Formula & Case & Functional & Remark & Binding energy of H relative to interstitial H at 5.8 Å into the amorphous InGaZn4O7, positive for bound, E_F at the a-InGaZn4O7 VBM [eV] & H dissociation energy to interstitial H 5.8 Å into a-InGaZn4O7, E_F at the CBM of a-InGaZn4O7 [eV] \\
\hline
an O vacancy with added H near the interface of amorphous HfO2 on amorphous InGaZn4O7 & 1.8 Å into the amorphous InGaZn4O7 from interface 1 & DFT-HSE06 & one site in one model; a lower structure may be missing; the passivant doesn't stay bonded at the defect; not checked against measurements & 0.34 & 0.34 \\